Calculated properties

WO2Br2 (space group Cc) was studied in the Wannier-Mott model (on r2SCAN's masses and permittivity), where its exciton binding energy Eb (Wannier–Mott model) equals 0.212 eV and its exciton Bohr radius (Wannier-Mott model) equals 6.7 Å.
Within a fit to the RPA's screening (on r2SCAN's bands), defect chalcopyrite CdGa2Se4 (space group I-4) is found to have a screening parameter μ of 1.20 Å⁻¹.
RbK(IO3)2 (space group R3) was studied in r2SCAN, where its net magnetic moment μ equals 0.00 μB/atom.
Ir2AlGe2 (space group P-3m1, #164) was studied in phonons alone in PBEsol, at 300 K, where its electron MFP at 300 K equals 12.3 nm.